Calculated properties

| formula | symmetry | system | functional | remark | energy of formation [eV] |
|---|---|---|---|---|---|
| ordered Sc5Sb1.5As1.5 | P-62m, #189 | point defect Sc(Sb) (q = 0), 32-atom supercell, referenced to the pure elements | r2SCAN meta-GGA | - | 3.74 |
| CdHg3Zn2Te6 | Pm, #6 | point defect V(Hg) (q = 0) (site 2 of 3), 24-atom supercell, referenced to the pure elements | r2SCAN meta-GGA | - | 1.60 |
| ordered Hg0.75Zn0.25S | P-43m, #215 | point defect S(i) (q = 0), 32-atom supercell, referenced to the pure elements | optB88-vdW | doubtful: it includes the strain energy of another functional's geometry | 1.39 |
| Ba2Pd3AgSb4 | P-4m2, #115 | point defect Ag(i) (q = 0), 30-atom supercell, referenced to the pure elements | SevenNet-0 (machine-learned potential) | - | 1.10 |